Simulation summary

low-density a-InGaZnO4 model with ρ = 4.75 g·cm⁻³, O atom (bonded to 1 In and 2 Zn; 2.84 Å from the defect) at an O vacancy holding one H (charge -1; as H on metal; the missing O was bonded to 1 Ga and 2 Zn; nearest metals Ga at 1.8 Å, Zn at 2.3 Å, Zn at 2.7 Å, In at 3.1 Å and Ga at 3.8 Å) by r2SCAN (remark: not checked against measurements; a learned potential made the glass; metals trap two of the electrons, and in HSE06 such forms are almost never as stable as charge +1; without the cell's charged background, about 0.2 eV higher per unit of positive charge; with the core hole its sign may differ) => initial-state O 1s binding-energy shift (relative to its element's mean in the defect-free film) -0.14 eV, initial-state O 1s binding-energy shift (relative to the same atom without the defect) 0.40 eV